Computed values

| crystal | system | method | remark | Ga 2p BE shift vs. mean Ga BE of the defect-free film [eV] |
|---|---|---|---|---|
| amorphous In-Ga oxide (In:Ga = 1:2) | Ga atom (neighbours O at 1.91, 1.97, 2.04, 2.09 and 2.34 Å; H at 1.65 Å; nearest metal Ga at 3.04 Å; 1.65 Å from the defect) at interstitial H (charge -1; as H on metal; nearest metals Ga at 1.7 Å, Ga at 1.9 Å, In at 3.3 Å, Ga at 3.4 Å and Ga at 3.4 Å) | HSE06 ΔSCF on r2SCAN geometries | not checked against measurements; a learned potential made the glass; usually not the lowest form at this charge; without the cell's charged background, about 0.2 eV higher per unit of positive charge | -0.34 |
| amorphous oxide with a metal composition of In:Ga:Zn = 3:2:1 | Ga atom (neighbours O at 1.86, 1.88, 1.94 and 2.10 Å; H at 1.63 Å; nearest metal Zn at 3.12 Å; 1.63 Å from the defect) at an O vacancy holding one H (charge +1; as H on metal; the missing O was bonded to 1 In, 2 Ga and 1 Zn; nearest metals Ga at 1.8 Å, In at 2.0 Å, Ga at 2.6 Å, Zn at 3.1 Å and Ga at 3.2 Å) | LAK ΔSCF on r2SCAN geometries | not checked against measurements; a learned potential made the glass; without the cell's charged background, about 0.2 eV higher per unit of positive charge | 0.04 |